Simulation summary

Sr$_2$CaTi$_3$O$_9$ [Pm, monoclinic] by r2SCANh → calculated lowest direct band-gap energy E$_{dir}$ 3.467 eV